Formula & System & Theory & Remark & Φn(P away from electrode) − Φn(P toward electrode) [eV] \\
\hline
t-BaTiO3(001) (space group P4mm) between VN(001) electrodes in short circuit & 16 cation planes thick, ending in TiO2 below and BaO above, rock-salt VN strained to fit the film, abrupt single-domain model, at the bottom electrode & RPBE on r2SCAN+rVV10 geometries & the same calculation in r2SCAN+rVV10 missed its lab check; carriers spilled into the film in r2SCAN+rVV10, so barriers and fields reflect a pinned band edge, not the interface; includes any change in the interface's bonding & -0.06 \\